Computed values

With HSE06-D3(BJ)//r²SCAN+rVV10, we obtain for the etch step (*NH)SiF(CH3)2 + HF(g) → *NH2 + SiF2(CH3)2(g) (HF breaking the last Si-N back bond) on hydroxylated (101) face of α-cristobalite (SiO2) bearing 4.9 Q³ silanols per nm² (1.63 nm² cell) (remark: not checked against measurements) a pre-reaction adsorption energy (negative = favorable) of -0.34 eV, an E(separated products) − E(separated reactants) of -0.45 eV, a ΔE_rxn from isolated reactants to adsorbed products (before desorption) of -0.94 eV and a desorption energy E_des of the volatile product of 0.49 eV.

Calculations on the etch step (*Si)SiBr3 + Br2(g) → *SiBr + SiBr4(g) (Br2 breaking the last Si-Si back bond; once the site has reacted with 2 HBr) on Si(100)-(2×1), with one H on each dimer atom (1.18 nm² cell) with rev-vdW-DF2//r²SCAN+rVV10 (remark: not checked against measurements) yield a pre-reaction adsorption energy (negative = favorable) of -0.38 eV.

Calculations on the reaction GeCl2(g) + Cl* → GeCl3* (insertion in a surface bond) at a surface Ge atom on Ge(110):Cl (1.36 nm² cell) with HSE06-D3(BJ)//r²SCAN+rVV10 (remark: not checked against measurements; includes the strain of a crowded layer) yield an adsorption energy prior to reaction, negative for binding of -0.49 eV and an overall reaction energy, from the separated reactants to the product of 0.50 eV.

Calculations on the etch step (*N)3Si(NH2) + HCl(g) → (*N)2SiCl(NH2) + *NH (HCl breaking the Si-N back bond) on β-Si3N4(10-10) with 4.5 NH2 and 4.5 NH per nm² (1.32 nm² cell) with r²SCAN+rVV10 (remark: not checked against measurements; a proton is already shared or passed in the adsorbed state) yield a pre-reaction adsorption energy (negative = favorable) of -1.52 eV.